Calculated properties

Zr2TiMoN4 (I-4m2) (+1% biaxial strain in the (001) plane) was studied in r²SCAN, where its lattice constant a equals 4.505 Å, its lattice constant c equals 8.780 Å, its density equals 7.124 g/cm³, its mean distance to the nearest neighbour equals 2.172 Å, its shortest distance from Mo to its first shell of neighbours equals 2.205 Å and its longest distance from Mo to its first shell of neighbours equals 2.254 Å. Within GGA-PBEsol, Ag2 Br2 I1 Na1 (P3m1) ((11-20) in-plane biaxial strain of +1%) is found to have a strain normal to the (11-20) plane of -1.139 %.